Computed values

formula, case, method, remark, result
a-In-Ga-O (cation ratio In:Ga = 1:1), "O atom (neighbours Ga at 1.84 Å (which has 4 O), In at 2.08 Å (6 O), In at 2.10 Å (5 O); 2.47 Å from the defect) at an O vacancy (charge 0; the missing O was bonded to 3 In and 1 Ga; nearest metals Ga at 1.7 Å, In at 2.0 Å, In at 2.5 Å, In at 2.7 Å and In at 3.2 Å)", HSE06 ΔSCF on r2SCAN geometries, not checked against measurements; a learned potential made the glass; it may ionize in a larger cell, core-electron binding energy shift ΔCEBE of O 1s from the O mean in the defect-free film -0.14 eV
bare Ir(111), "O atom (bonded to Mo) of intact adsorbed MoO2Cl2, coverage 0.98 per nm²", RPBE ΔSCF on r2SCAN+rVV10 geometries, "not checked against measurements; partly dissociated, with a bond stretched by over 18%; at best metastable, as a reacted form is lower", ΔBE(O 1s) vs. O bonded to Mo in MoO2Cl2(g) (adsorbate-free surface work function Φ added) -3.35 eV